According to DFT (r2SCAN), Ir2 Zn1 Zr1 in P4/mmm, no. 123 (-0.75% isotropic strain within the (110) plane) has a volume of 15.4 Å³/atom.
At the PET-MAD-S 1.6 (machine-learned potential) level, Au1 Ca1 Pt1 Sr1 in F-43m, no. 216 shows a volume of 24.1 Å³/atom.